Calculated properties

| Compound | Space group | Theory | Remark | Alloy formation enthalpy from the C2/m parent compounds Sr2Cd2P3 and Ca2Cd2P3 [meV atom⁻¹] |
|---|---|---|---|---|
| SrCa3Cd4P6 | Cm | PBEsol+D3(BJ) | doubtful: it includes the strain energy of another functional's geometry | -0.201 |